First-principles data

We ran r2SCAN+rVV10 on monoclinic Al1 Cs1 Cu1 F6 [C2] (at the lattice parameters of CsAgAlF6) and found that its magnetic moment per atom is 0.11 μB per atom.
When cubic Co1 Mo3 [Pm-3n] (at the lattice parameters of Mo3Al) is calculated with DFT (r2SCAN), the magnetic moment per atom is 0.59 μB per atom.
We ran TASK on trigonal Br1 Fe1 Na1 O6 [P312] and found that its magnetic moment per atom is 0.22 μB per atom.
We ran AM05 on tetragonal Ba2 Cr1 O5 S1 V1 [I4mm] (remark: not the ground state) and found that its magnetic moment per atom is 0.30 μB per atom.
When orthorhombic iron tetrafluoride (FeF4) [Cmmm] (uniaxial strain ε = +1.5% along [100]) is calculated with LC-ωPBE (remark: not the ground state), the magnetic moment per atom is 0.00 μB per atom.
We ran TM on rhombohedral F6 Lu1 Ni1 [R-3] (at the lattice parameters of LuRhF6) and found that its magnetic moment per atom is 0.12 μB per atom.
When orthorhombic Cd1 Co1 Rh1 Sc1 [Imm2] is calculated with DFT (r2SCAN), the magnetic moment per atom is 0.22 μB per atom.
We ran DFT (LDA) on B19 TiAu [Pmma] (-3% biaxial strain in the (100) plane, other dimensions held) and found that its magnetic moment per atom is 0.00 μB per atom.
When tetragonal Co1 Ga2 Se4 [I-42m] (under biaxial strain of +1.5% in the (001) plane) is calculated with hybrid DFT (HSE06), the magnetic moment per atom is 0.00 μB per atom.
We ran PBEsol+U+SOC on monoclinic Ni1 S4 Sc2 [C2/m] (remark: not the ground state) and found that its magnetic moment per atom is 0.00 μB per atom.
We ran DFT (r2SCAN) on CrRh4 [I4/m] (-0.5% uniaxial strain along [100]) and found that its magnetic moment per atom is 0.35 μB per atom.
We ran DFT (r2SCAN) on orthorhombic Fe1 Mg1 O4 [Pnc2] (at the lattice parameters of MgRuO4) and found that its magnetic moment per atom is 0.33 μB per atom.